compound, symmetry, functional, remark, result
PtSe2 on PbI2, -, HSE06 with r²SCAN's spin-orbit shift, -, computed E_g(PbI2) 2.54 eV; computed E_g(PtSe2) 1.74 eV
SiSe2(110) [Ibam] with a RuAs2(010) [Pnnm] overlayer, -, r²SCAN+rVV10 with HSE06 band edges, -, valence band step from SiSe2 to RuAs2 1.12 eV; conduction band step from SiSe2 to RuAs2 -0.543 eV
TlIn2GaSe4, "I222, #23", r2SCAN meta-GGA, -, volume per atom 27.5 Å³/atom
monolayer α-In2Se3 (tetrahedral In down) on a Rh(100) electrode, -, r²SCAN+rVV10, the sheet didn't stay whole, unrelaxed interfacial cleavage energy 2.97 J m⁻²; height of the monolayer above the substrate surface 1.93 Å; contact work function 5.22 eV; vacuum level (VL) shift due to the added sheet 0.127 eV
film of MnTiO3(01-12) [R-3] on MgAs4(100) [P4_12_12], -, r²SCAN+rVV10, -, separation work 0.751 J m⁻²; closest atomic contact across the interface 1.93 Å; interface dipole -0.580 eV
interface of Sn0.09375Si0.90625 with Ge0.25Si0.75 (substrate: Si0.21875Ge0.78125(110)), -, HSE06 + SOC, -, conduction band step from Sn0.09375Si0.90625 to Ge0.25Si0.75 0.0505 eV; valence band step from Ge0.25Si0.75 to Sn0.09375Si0.90625 0.00735 eV; computed E_g(Sn0.09375Si0.90625) 0.851 eV; computed E_g(Ge0.25Si0.75) 0.909 eV
film of C(0001) [P6_3/mmc] on LiI(100) [Fm-3m], -, r²SCAN+rVV10, -, closest atomic contact across the interface 3.71 Å; interface dipole -0.188 eV
film of CdSe(110) [F-43m] on Bi2Ti4O11(201) [C2/c], -, r²SCAN+rVV10, -, separation work 0.230 J m⁻²; closest atomic contact across the interface 1.79 Å; interface dipole -0.387 eV